GaInBP3 (P3m1); DFT (PBEsol); crystallographic density D_x 4.255 g/cm^3; mean nearest-neighbour distance 2.195 Å; cell parameter a 3.724 Å; c lattice constant 9.369 Å; mean distance between the indium site and the 4 closest atoms 2.450 Å